DFT results

Compound & Case & Method & Remark & Result \\
\hline
substrate-free ZrO2 film with a thickness of 8 cation layers, cut parallel to the (011) plane of the polar Pca21 crystal & polar along c, each face carrying 3 HCl per 38 Å² surface cell & LDA on r2SCAN+rVV10 geometries & not checked against measurements; includes the effect of the field from its faces' net charge; it may have no barrier to the lower form; rough, as the bare film leaves this phase; only metastable & ΔE per adsorbed HCl with respect to the clean film (negative when adsorption is favored) -1.349 eV \\
substrate-free HfO2 film with a thickness of 8 cation layers, cut parallel to the (011) plane of the polar Pca21 crystal & c is the polar axis, O adatoms bound as peroxide, 1 per 37 Å² on each surface & one-shot HSE06 on r2SCAN+rVV10 orbitals and geometries & not checked against measurements; includes the effect of the field from its faces' net charge; it may have no barrier to the lower form; rough, as the bare film leaves this phase; only metastable & ΔE_rxn for bare film + O2 → surface peroxide, per O added (negative if exothermic) 1.201 eV \\
substrate-free Hf0.5Zr0.5O2 film with a thickness of 2 cation layers, cut parallel to the (111) plane of the polar Pca21 crystal & polar c axis, layer-by-layer Hf/Zr ordering, 4 adsorbed H2O per face per 45 Å² surface unit cell & r2SCAN on r2SCAN+rVV10 geometries & the same calculation in r2SCAN+rVV10 missed its lab check; includes the effect of the field from its faces' net charge & ΔE per adsorbed H2O with respect to the clean film (negative when adsorption is favored) -1.135 eV \\